Computed values

Within r²SCAN+rVV10, Bi2SeS2 (Pnma) is found to have a ρ of 7.13 g cm⁻³, an E_hull (compound itself excluded from the hull) of 4 meV per atom and an E_coh per atom of 3.21 eV atom⁻¹. Within DFT-r2SCAN, Mg2HfTi2N5 (Immm) is found to have a ρ of 6.34 g cm⁻³, an E_hull (compound itself excluded from the hull) of 58 meV per atom and an electronic density of states at the Fermi level N(E_F) of 0.17 per eV per atom. In experiments on Gd2Mo3O12 (phase not stated), the density is 4.58 g/cm³ (single crystal). Within DFT-r2SCAN, beta′-gadolinium molybdate is found to have a ρ of 4.53 g cm⁻³, an E_hull (compound itself excluded from the hull) of 9 meV per atom and an E_coh per atom of 6.16 eV atom⁻¹. FeMo7S16 (P-6m2) was studied in r²SCAN+rVV10, where its ρ equals 4.77 g cm⁻³, its E_hull (compound itself excluded from the hull) equals 83 meV per atom, its E_coh per atom equals 4.86 eV atom⁻¹ and its electronic density of states at the Fermi level N(E_F) equals 0.08 per eV per atom. Rb2ZrTe3 (P21/c) was studied in r²SCAN+rVV10, where its ρ equals 4.70 g cm⁻³, its E_hull (compound itself excluded from the hull) equals -30 meV per atom and its E_coh per atom equals 3.75 eV atom⁻¹. Within r²SCAN+rVV10, MgIn2N2 (R-3m) is found to have a ρ of 6.50 g cm⁻³, an E_hull (compound itself excluded from the hull) of 2 meV per atom and an E_coh per atom of 3.73 eV atom⁻¹. Within DFT-r2SCAN, Cd3Zn2TeSe4 (Imm2) is found to have a ρ of 5.56 g cm⁻³, an E_hull (compound itself excluded from the hull) of 31 meV per atom and an E_coh per atom of 2.58 eV atom⁻¹. Na2Ti2Sb2O (I4/mmm) was studied in DFT-r2SCAN, where its ρ equals 4.65 g cm⁻³, its E_hull (compound itself excluded from the hull) equals -47 meV per atom, its E_coh per atom equals 4.03 eV atom⁻¹ and its electronic density of states at the Fermi level N(E_F) equals 0.14 per eV per atom. Within DFT-r2SCAN, Sc2Co5B4 (Fmmm) is found to have a ρ of 6.25 g cm⁻³, an E_hull (compound itself excluded from the hull) of 32 meV per atom, an E_coh per atom of 5.61 eV atom⁻¹ and an electronic density of states at the Fermi level N(E_F) of 0.38 per eV per atom. Within r²SCAN+rVV10, InAsSe (Cmcm) is found to have a ρ of 5.14 g cm⁻³, an E_hull (compound itself excluded from the hull) of 183 meV per atom, an E_coh per atom of 3.07 eV atom⁻¹ and an electronic density of states at the Fermi level N(E_F) of 0.18 per eV per atom. BaV3O8 (P21/m) was studied in r²SCAN+U, where its ρ equals 4.29 g cm⁻³ and its E_hull (compound itself excluded from the hull) equals -16 meV per atom. Within DFT-r2SCAN, TbOs2Si2 (I4/mmm) is found to have a ρ of 11.84 g cm⁻³, an E_hull (compound itself excluded from the hull) of -119 meV per atom and an electronic density of states at the Fermi level N(E_F) of 0.50 per eV per atom. As measured, WB2 (hexagonal) has a density of 12.75 g/cm³. Within DFT-r2SCAN, AlB2-type tungsten diboride (P6/mmm) is found to have a ρ of 13.00 g cm⁻³, an E_coh per atom of 6.83 eV atom⁻¹ and an electronic density of states at the Fermi level N(E_F) of 0.429 per eV per atom. Pb2Pa2O7 (Cmmm) was studied in DFT-r2SCAN, where its ρ equals 9.64 g cm⁻³, its E_hull (compound itself excluded from the hull) equals 25 meV per atom and its E_coh per atom equals 6.39 eV atom⁻¹. Ag2CdSiTe3Se (Cm) was studied in r²SCAN+rVV10, where its ρ equals 5.77 g cm⁻³, its E_hull (compound itself excluded from the hull) equals 41 meV per atom and its E_coh per atom equals 3.07 eV atom⁻¹. CuHg2InS4 (Pmn21) was studied in DFT-r2SCAN, where its ρ equals 6.24 g cm⁻³, its E_hull (compound itself excluded from the hull) equals 15 meV per atom and its E_coh per atom equals 2.80 eV atom⁻¹. Within r²SCAN+rVV10, Cu2ZnGeTe3S (Cm) is found to have a ρ of 5.78 g cm⁻³, an E_hull (compound itself excluded from the hull) of 61 meV per atom and an E_coh per atom of 3.34 eV atom⁻¹. VAl (Cmmm) (no spin) was studied in DFT-r2SCAN, where its ρ equals 4.61 g cm⁻³, its E_coh per atom equals 4.41 eV atom⁻¹ and its electronic density of states at the Fermi level N(E_F) equals 0.534 per eV per atom. Sm2PbO (P4/nmm) was studied in DFT-r2SCAN, where its ρ equals 9.04 g cm⁻³, its E_hull (compound itself excluded from the hull) equals -6 meV per atom and its electronic density of states at the Fermi level N(E_F) equals 0.23 per eV per atom. Within DFT-r2SCAN, TbRh3Sn2 (P-3m1) is found to have a ρ of 10.75 g cm⁻³, an E_hull (compound itself excluded from the hull) of 69 meV per atom and an electronic density of states at the Fermi level N(E_F) of 0.63 per eV per atom. Within DFT-r2SCAN, LaMnGe2 (Cmcm) is found to have a ρ of 6.63 g cm⁻³, an E_hull (compound itself excluded from the hull) of 14 meV per atom, an E_coh per atom of 4.41 eV atom⁻¹ and an electronic density of states at the Fermi level N(E_F) of 0.37 per eV per atom. Within DFT-r2SCAN, Ca2SF2 (P-3m1) is found to have a ρ of 2.89 g cm⁻³, an E_hull (compound itself excluded from the hull) of 35 meV per atom and an E_coh per atom of 5.27 eV atom⁻¹. LiSr4Ag3 (Pmm2) was studied in r²SCAN+rVV10, where its ρ equals 4.39 g cm⁻³, its E_hull (compound itself excluded from the hull) equals 10 meV per atom, its E_coh per atom equals 2.55 eV atom⁻¹ and its electronic density of states at the Fermi level N(E_F) equals 0.62 per eV per atom. CuGeAsTe (I212121) was studied in r²SCAN+rVV10, where its ρ equals 5.86 g cm⁻³, its E_hull (compound itself excluded from the hull) equals 43 meV per atom and its E_coh per atom equals 3.48 eV atom⁻¹.